Compound; Case; Theory; Remark; Result
a-Ga₂O₃; "O atom (bonded to 3 Ga; 2.70 Å from the defect) at an O vacancy (charge 0; the missing O was bonded to 3 Ga; nearest metals Ga at 1.4 Å, Ga at 1.6 Å, Ga at 2.1 Å, Ga at 3.0 Å and Ga at 3.4 Å)"; LAK on r2SCAN geometries; "such values missed their lab check; a learned potential made the glass"; ¹⁷O quadrupolar coupling constant C_Q 3.92 MHz
OH-terminated amorphous SiO₂ (4.1 OH nm⁻²); reaction OH* + FC6H4NH2 → C6H5FN* + H2O, surface cell area 1.45 nm²; ωB97M-V//r2SCAN+rVV10; "not checked against measurements; one patch of a glass that a learned potential made; the slab has a lower form"; "final-state energy with products adsorbed, relative to reactants at infinite separation -0.50 eV; E(separated products) − E(separated reactants) -0.01 eV; by-product desorption energy 0.49 eV"
tetragonal (P42/nmc) Hf₀.₅Zr₀.₅O₂ doped with 6.25 at.% Ti (cation basis); polar-phase (111) in-plane lattice, ε∥ = -1%, this phase in its lowest-energy epitaxial orientation, single quasirandom Hf₁₅Zr₁₅Ti₂O₆₄ supercell; HSE06 on r2SCAN+rVV10 geometries; "not checked against measurements; the tetragonal cell is distorted, and is tetragonal only on average"; "highest occupied energy level vs. that of the ferroelectric Pca2_1 film, aligned on the anions -0.15 eV; CBO with respect to the polar Pca21 film, aligned at the anions 0.27 eV"
one Cu adatom on strained Ir(111) (εxx = εyy = +3%); -; transition-state theory on PBEsol with r2SCAN+rVV10's prefactor; not checked against measurements; "single-path hopping rate in the most favourable direction at 25 °C 3.5e+09 s⁻¹; single-path hopping rate in the most favourable direction at 100 °C 1.3e+10 s⁻¹; single-path hopping rate in the most favourable direction at 250 °C 5.8e+10 s⁻¹"